DFT-r2SCAN gives InNiGe (F-43m) a unit cell dimension a of 5.928 Å, a D_calc of 7.847 g/cm³, an average nearest-neighbor distance ⟨d_NN⟩ of 2.567 Å and a shortest interatomic contact of 2.567 Å.

DFT-HSE06 gives VNiSi(100) surface (Pnma, orthorhombic) (t_film = 11.8 Å) a vacuum work function of 4.80 eV.

DFT-HSE06 predicts that a Zr-for-W substitution (Zr_W) (site 2 of 2) in W2Mo7Pt3 (Pm, monoclinic) (1-in-4 replacement) has a substitution energy E_sub of -0.67 eV.

DFT-PBEsol gives NbRhAu (I4mm) (remark: doubtful: the cell is unstable against strain in DFT) a C11 of 246.8 GPa, a C12 of 262.7 GPa, a C13 of 155.4 GPa, a C33 of 333.7 GPa and a C44 of 77.90 GPa.